Computed values

InSnS3 [P-31m]; r2SCAN + spin-orbit coupling; valence-band spin-splitting energy: 0.00 meV; spin-splitting parameter α of the valence band: 0.00 eV Å; conduction-band spin splitting: 0.00 meV; conduction band spin splitting parameter αc: 0.00 eV Å
orthorhombic Ca₂S₄Sn [Pbam, #55]; r2SCAN + spin-orbit coupling; valence-band spin-splitting energy: 0.00 meV; spin-splitting parameter α of the valence band: 0.00 eV Å; conduction-band spin splitting: 0.00 meV; conduction band spin splitting parameter αc: 0.00 eV Å
phosphammite (H₉N₂O₄P); r2SCAN + spin-orbit coupling; valence-band spin-splitting energy: 0.00 meV; spin-splitting parameter α of the valence band: 0.00 eV Å; conduction-band spin splitting: 0.00 meV; conduction band spin splitting parameter αc: 0.00 eV Å
monoclinic Br₆CeTe₄ [C2/m, #12]; r2SCAN + spin-orbit coupling; valence-band spin-splitting energy: 0.00 meV; spin-splitting parameter α of the valence band: 0.00 eV Å; conduction-band spin splitting: 0.00 meV; conduction band spin splitting parameter αc: 0.00 eV Å
Cs4OBrF [P21/m]; r2SCAN + spin-orbit coupling; valence-band spin-splitting energy: 0.00 meV; spin-splitting parameter α of the valence band: 0.00 eV Å; conduction-band spin splitting: 0.00 meV; conduction band spin splitting parameter αc: 0.00 eV Å
trigonal BaBr₆CdHg [P312, #149]; r2SCAN + spin-orbit coupling; valence-band spin-splitting energy: 29 meV; spin-splitting parameter α of the valence band: 0.20 eV Å; conduction-band spin splitting: 0.00 meV
monoclinic AgF₂Li [C2/m, #12]; r2SCAN + spin-orbit coupling; valence-band spin-splitting energy: 0.00 meV; spin-splitting parameter α of the valence band: 0.00 eV Å; conduction-band spin splitting: 0.00 meV; conduction band spin splitting parameter αc: 0.00 eV Å
Rb2SrI3Br [Immm]; r2SCAN + spin-orbit coupling; valence-band spin-splitting energy: 0.00 meV; spin-splitting parameter α of the valence band: 0.00 eV Å; conduction-band spin splitting: 0.00 meV; conduction band spin splitting parameter αc: 0.00 eV Å
rhombohedral AcClHI [R3m, #160]; r2SCAN + spin-orbit coupling; valence-band spin-splitting energy: 270 meV; conduction-band spin splitting: 0.00 meV; conduction band spin splitting parameter αc: 0.11 eV Å
monoclinic Au₂Br₃ClRb₆ [C2/m, #12]; r2SCAN + spin-orbit coupling; valence-band spin-splitting energy: 0.00 meV; spin-splitting parameter α of the valence band: 0.00 eV Å; conduction-band spin splitting: 0.00 meV; conduction band spin splitting parameter αc: 0.00 eV Å
monoclinic NbRbS₄Sr [P2₁/m, #11]; r2SCAN + spin-orbit coupling; valence-band spin-splitting energy: 0.00 meV; spin-splitting parameter α of the valence band: 0.00 eV Å; conduction-band spin splitting: 0.00 meV; conduction band spin splitting parameter αc: 0.00 eV Å
monoclinic C₁₀H₁₄S₂ [C2/c, #15]; r2SCAN + spin-orbit coupling; valence-band spin-splitting energy: 0.00 meV; spin-splitting parameter α of the valence band: 0.00 eV Å; conduction-band spin splitting: 0.00 meV; conduction band spin splitting parameter αc: 0.00 eV Å
monoclinic Ge₂MgO₆Sr [C2/c, #15]; r2SCAN + spin-orbit coupling; valence-band spin-splitting energy: 0.00 meV; spin-splitting parameter α of the valence band: 0.00 eV Å; conduction-band spin splitting: 0.00 meV; conduction band spin splitting parameter αc: 0.00 eV Å
monoclinic CrCsKO₄ [P2₁/m, #11]; r2SCAN + spin-orbit coupling; valence-band spin-splitting energy: 0.00 meV; spin-splitting parameter α of the valence band: 0.00 eV Å; conduction-band spin splitting: 0.00 meV; conduction band spin splitting parameter αc: 0.00 eV Å
RbK2CaI5 [Immm]; r2SCAN + spin-orbit coupling; valence-band spin-splitting energy: 0.00 meV; spin-splitting parameter α of the valence band: 0.00 eV Å; conduction-band spin splitting: 0.00 meV; conduction band spin splitting parameter αc: 0.00 eV Å
monoclinic C₆H₅O₃PSn [Cc, #9]; r2SCAN + spin-orbit coupling; valence-band spin-splitting energy: 1 meV; conduction-band spin splitting: 12 meV
rhombohedral LaRbSeTe [R3m, #160]; r2SCAN + spin-orbit coupling; valence-band spin-splitting energy: 0.00 meV; conduction-band spin splitting: 0.00 meV; conduction band spin splitting parameter αc: 0.05 eV Å
orthorhombic Cl₄K₃NO₃Zn [Pnma, #62]; r2SCAN + spin-orbit coupling; valence-band spin-splitting energy: 0.00 meV; spin-splitting parameter α of the valence band: 0.00 eV Å; conduction-band spin splitting: 0.00 meV; conduction band spin splitting parameter αc: 0.00 eV Å
monoclinic Na₂O₁₀Te₂U [C2/m, #12]; r2SCAN + spin-orbit coupling; valence-band spin-splitting energy: 0.00 meV; spin-splitting parameter α of the valence band: 0.00 eV Å; conduction-band spin splitting: 0.00 meV; conduction band spin splitting parameter αc: 0.00 eV Å
P2S7 [P21/c]; r2SCAN + spin-orbit coupling; valence-band spin-splitting energy: 0.00 meV; spin-splitting parameter α of the valence band: 0.00 eV Å; conduction-band spin splitting: 0.00 meV; conduction band spin splitting parameter αc: 0.00 eV Å
Ga3BN4 [Cm]; r2SCAN + spin-orbit coupling; valence-band spin-splitting energy: 0.00 meV; conduction-band spin splitting: 0.00 meV
triclinic Ca₄O₂₀Si₄SnTi₃ [P1̄, #2]; r2SCAN + spin-orbit coupling; valence-band spin-splitting energy: 0.00 meV; spin-splitting parameter α of the valence band: 0.00 eV Å; conduction-band spin splitting: 0.00 meV; conduction band spin splitting parameter αc: 0.00 eV Å
HgHF3 [P21/c]; r2SCAN + spin-orbit coupling; valence-band spin-splitting energy: 0.00 meV; spin-splitting parameter α of the valence band: 0.00 eV Å; conduction-band spin splitting: 0.00 meV; conduction band spin splitting parameter αc: 0.00 eV Å
triclinic C₂₆H₂₀N₂S₆ [P1̄, #2]; r2SCAN + spin-orbit coupling; valence-band spin-splitting energy: 0.00 meV; spin-splitting parameter α of the valence band: 0.00 eV Å; conduction-band spin splitting: 0.00 meV; conduction band spin splitting parameter αc: 0.00 eV Å